RPBE//rev-vdW-DF2 gives PFO adsorbed on Rh(111) (remark: the same calculation in rev-vdW-DF2 missed its lab check) a formation energy (against H2O(g), PH3(g), HF(g) and H2(g)) of -1.58 eV. ωB97X-D3(BJ) gives gaseous HfCl3(NC4H8)⁻ (doublet, anion of: trichloro(pyrrolidino)hafnium) a Hirshfeld charge on the Hf atom of 0.38 e, a least positive Hirshfeld charge on one Cl atom of -0.36 e, a most positive Hirshfeld charge on one Cl atom of -0.34 e, a Hirshfeld charge on the pyrrolidino ligand of -0.32 e, a Hirshfeld spin population on the Hf atom of 0.81 and a Hirshfeld spin population on each Cl atom of 0.04. scalar-relativistic r2SCAN gives the Y–Lu pair (neutral atoms, isolated) (lowest-lying state found, measured from the free-atom dissociation limit) (remark: not checked against measurements) an interaction energy (1.4 Å apart) of 38.08 eV, an interaction energy (1.5 Å apart) of 25.00 eV, an interaction energy (1.6 Å apart) of 16.37 eV, an interaction energy (1.8 Å apart) of 6.959 eV, an interaction energy (2 Å apart) of 2.459 eV and an interaction energy (2.2 Å apart) of 0.514 eV. HSE06 ΔSCF on r2SCAN+rVV10 geometries gives an N atom (in C7H20NSi, which has no bond to the surface; bonded to H, 2 C and Si; donating an H bond to O) of reacted SiMe3(NEt2) (turned into C7H20NSi (with H from the slab, with no bond to the surface)) on SiO2 (amorphous, 4.1 surface OH per nm²) (adsorbed at a surface density of 0.69 × 10¹⁴ per cm²) (remark: not checked against measurements; one small patch, and a learned potential made the glass; the surface is metastable, as it has a lower form; other products may be lower) a core-level N 1s binding-energy shift (relative to N bonded to 2 C and Si in gaseous SiMe3(NEt2)) of 2.58 eV.